Computed values

Within rVV10, C₂₃H₁₁F₅Se₂S₂ [P1̄, #2] is found to have a formation energy per atom of -0.20 eV atom⁻¹. GeSb [Pmna, #53] was studied in AM05 (remark: doubtful: it includes the strain energy of another functional's geometry), where its formation energy per atom equals 0.20 eV atom⁻¹. Within AM05, the W-Pd-Rh compound WPd₃Rh₅ [Imm2, #44] (remark: doubtful: it includes the strain energy of another functional's geometry) is found to have a formation energy per atom of -0.08 eV atom⁻¹. Within DFT (r2SCAN), the lithium hafnium iridium germanide LiHfIrGe [F4̄3m, #216] is found to have a formation energy per atom of -0.80 eV atom⁻¹. Within DFT (PBEsol), the magnesium mercury cadmium telluride Mg₂HgCdTe₄ [P3m1, #156] is found to have a formation energy per atom of -0.53 eV atom⁻¹. Within r²SCAN+rVV10, the Y-Cd-Au-Zn compound Y₄CdAuZn₂ [Pmm2, #25] (remark: doubtful: it includes the strain energy of another functional's geometry) is found to have a formation energy per atom of -0.54 eV atom⁻¹. the calcium lanthanum silver sulfide Ca₂LaAgS₄ [P2/m, #10] was studied in MACE-MPA-0 (machine-learned potential), where its formation energy per atom equals -1.72 eV atom⁻¹. Within DFT (r2SCAN), the manganese iron gallium nitride Mn₆FeGaN₂ [Fm3̄m, #225] (remark: doubtful) is found to have a formation energy per atom of -0.35 eV atom⁻¹. the Y-Mg-Al compound YMgAl₄ [F4̄3m, #216] was studied in hybrid DFT (HSE06), where its formation energy per atom equals -0.28 eV atom⁻¹. the titanium tin selenide Ti₂SnSe₆ [P3̄1m, #162] was studied in rev-vdW-DF2, where its formation energy per atom equals -0.82 eV atom⁻¹. Pd6Ga [R-3] was studied in r²SCAN+D3(BJ) (remark: doubtful: it includes the strain energy of another functional's geometry), where its formation energy per atom equals -0.22 eV atom⁻¹. the Cr-Zn-Ga compound Cr₄ZnGa [P4/nmm, #129] was studied in DFT (PBEsol) (remark: not the ground state; doubtful), where its formation energy per atom equals 0.04 eV atom⁻¹. the cadmium zinc lead oxide CdZnPbO₄ [P2/m, #10] was studied in DFT (LDA) (remark: doubtful: it includes the strain energy of another functional's geometry), where its formation energy per atom equals -1.28 eV atom⁻¹. Y2FeC2 [C2/m] (spins ferromagnetic) was studied in DFT (r2SCAN) (remark: doubtful: it includes the strain energy of another functional's geometry), where its formation energy per atom equals -0.35 eV atom⁻¹. Ba₂AuO₂F [R3̄m, #166] was studied in hybrid DFT (HSE06), where its formation energy per atom equals -2.38 eV atom⁻¹. Within DFT (LDA), ordered Hf₀.₇₅Zr₀.₂₅S₂ [R3̄m, #166] (remark: doubtful: it includes the strain energy of another functional's geometry) is found to have a formation energy per atom of -1.68 eV atom⁻¹. CaSbAsO6 [P-31m] was studied in DFT (LDA) (remark: doubtful: it includes the strain energy of another functional's geometry), where its formation energy per atom equals -1.99 eV atom⁻¹. the Fe-Al-Sn compound FeAlSn [I4mm, #107] was studied in RPA@PBEsol (remark: doubtful: it includes the strain energy of another functional's geometry), where its formation energy per atom equals 0.03 eV atom⁻¹. Zr4Ru [R-3m] was studied in BEEF-vdW, where its formation energy per atom equals -0.24 eV atom⁻¹. MgLa2FeSe6 [R-3] was studied in DFT (PBEsol), where its formation energy per atom equals -1.21 eV atom⁻¹. C₇H₆N₂O₈ [C2, #5] was studied in DFT (r2SCAN) (remark: doubtful: it includes the strain energy of another functional's geometry), where its formation energy per atom equals -0.49 eV atom⁻¹. the rhenium phosphide Re₃P [I4̄, #82] was studied in SevenNet-l3i5 (machine-learned potential), where its formation energy per atom equals -0.14 eV atom⁻¹. the cesium magnesium arsenide Cs₄MgAs₂ [R3̄m, #166] was studied in WC (remark: doubtful: it includes the strain energy of another functional's geometry), where its formation energy per atom equals -0.42 eV atom⁻¹. the Ti-Co-Ni compound TiCo₃Ni₅ [Imm2, #44] was studied in OFR2 (remark: doubtful: it includes the strain energy of another functional's geometry), where its formation energy per atom equals -0.13 eV atom⁻¹.